* NiZnSSe (space group Cm): DFT-PBE density 4.965 g/cc, avg. NN distance rNN 2.312 Å, unit-cell parameter a 6.617 Å, lattice constant b 3.842 Å, lattice parameter c 6.554 Å, β (conventional cell) 109.3 degrees